First-principles data

[r2SCAN] Ag3PdF6 in P21/c: cell volume per atom = 14.4 Å^3/atom